Computed values

r²SCAN gives an O atom (bonded to 1 In, 2 Ga and 1 Zn; to 1 In and 2 Ga without the defect; 3.12 Å from the defect) at interstitial H (charge +1; as a hydroxyl; nearest metals Zn at 2.6 Å, In at 2.7 Å, In at 2.8 Å, Ga at 3.2 Å and Ga at 3.2 Å) in low-density a-InGaZnO4 model with ρ = 5.53 g·cm⁻³ (remark: not checked against measurements; a learned potential made the glass; includes a lasting rearrangement of the glass; without the cell's charged background, about 0.2 eV higher per unit of positive charge; with the core hole its sign may differ) an initial-state contribution to the O 1s binding energy shift from the average over O atoms in the defect-free film of 0.62 eV and an initial-state ΔBE(O 1s) vs. the same atom without the defect of 0.60 eV.